crystal	space group	system	theory	remark	defect formation energy [eV]
Au4CuGa2	Pbam	neutral Au vacancy (13-fold site), 28-atom cell, from the pure elements	r2SCAN meta-GGA	-	0.4
HgZn₂S₃	Pmm2, No. 25	neutral missing zinc atom (v_Zn) (site 1 of 3), 48-atom supercell, referenced to the pure elements	PET-OMat-S (machine-learned potential)	-	3.1
Ba₄P₂S	I4₁/amd, No. 141	neutral fluorine interstitial (Fᵢ), 28-atom supercell, referenced to the pure elements	SevenNet-0 (machine-learned potential)	-	-4.5
Hf2ZrNi4Sb4	I-42m	neutral Sb interstitial, 33-atom cell, from the pure elements	r2SCAN+rVV10	doubtful: it includes the strain energy of another functional's geometry	2.0
InGa₃Sb₄	R3m, No. 160	neutral missing gallium atom (v_Ga) (site 6 of 6), 48-atom supercell, referenced to the pure elements	SOGGA	doubtful: it includes the strain energy of another functional's geometry	1.6
Zr₄IrGa	I422, No. 97	neutral missing iridium atom (v_Ir), 24-atom supercell, referenced to the pure elements	r2SCAN+SOC	doubtful: it includes the strain energy of another functional's geometry	2.8
Hf₃Nb₄C₂N₅	Cm, No. 8	neutral missing nitrogen atom (v_N) (site 3 of 5), 42-atom supercell, referenced to the pure elements	rev-vdW-DF2	doubtful: it includes the strain energy of another functional's geometry	3.3
Pd₃NiSe₄	P4₂/m, No. 84	neutral nickel self-interstitial (Niᵢ), 32-atom supercell, referenced to the pure elements	SevenNet-l3i5 (machine-learned potential)	-	0.7
dicobalt germanide	P4/nmm, No. 129	neutral cobalt on the germanium site (Co_Ge), 24-atom supercell, Co-rich conditions	PET-OMat-S (machine-learned potential)	-	1.0
CaMgY2	P4mm	neutral Y-on-Mg antisite, 32-atom cell, from the pure elements	HSE06 hybrid DFT	doubtful: it includes the strain energy of another functional's geometry	0.7
Ca₂VIr₃	P6₃/mmc, No. 194	neutral missing calcium atom (Va_Ca), 36-atom supercell, referenced to the pure elements	GGA-PBEsol	-	2.9
Sc2MnNi2	C2/m	neutral Mn-on-Sc antisite, 30-atom cell, from the pure elements	r2SCAN meta-GGA	-	0.8
Ga8TeSe6S	P3m1	neutral Se vacancy (site 2 of 6), 48-atom cell, from the pure elements	r2SCAN+rVV10	-	3.3
Cs₂NaLuAt₆	Fm3̄m, No. 225	neutral missing astatine atom (v_At), 30-atom supercell, referenced to the pure elements	GGA-PBEsol	-	2.9
BaCaBiBr	R-3m	neutral Bi vacancy, 32-atom cell, from the pure elements	PET-OMat-S (machine-learned potential)	-	3.2
Ge3P4	P-43m	neutral P vacancy, 28-atom cell, Ge-rich	GGA-PBEsol	-	1.6
InAlB2N4	Pmm2	neutral Al vacancy, 32-atom cell, from the pure elements	MACE-MPA-0+D3(BJ) (machine-learned potential)	-	4.1
Sc₅Ir₃	P1̄, No. 2	neutral iridium self-interstitial (Irᵢ), 32-atom supercell, Sc-rich conditions	GGA-PBEsol	-	1.7
BaMgAl₂Si	Imm2, No. 44	neutral missing aluminum atom (v_Al) (4-fold site), 25-atom supercell, referenced to the pure elements	r2SCAN+D3(BJ)-ATM	-	1.2
La₂YLuO₆	R3, No. 146	neutral lutetium on the lanthanum site (Lu_La) (site 2 of 2), 30-atom supercell, referenced to the pure elements	MACE-MPA-0 (machine-learned potential)	-	-0.6
RbLiTe	P4/nmm, No. 129	neutral oxygen interstitial (Oᵢ), 48-atom supercell, referenced to the pure elements	r2SCAN meta-GGA	-	-1.2
ZrRh6Ge4	P-6m2	neutral Rh-on-Ge antisite (9-fold site), 33-atom cell, from the pure elements	PET-OMat-S (machine-learned potential)	-	3.6
Sc₂HfRu₃	P3̄m1, No. 164	neutral missing ruthenium atom (v_Ru) (next to 4 Hf and 4 Sc), 36-atom supercell, referenced to the pure elements	GGA-PBEsol	-	2.0
GaAl₅PAs₅	Pmm2, No. 25	neutral aluminum on the arsenic site (Al_As) (site 2 of 5), 24-atom supercell, referenced to the pure elements	PET-OMAD-S+D3(BJ) (machine-learned potential)	-	3.1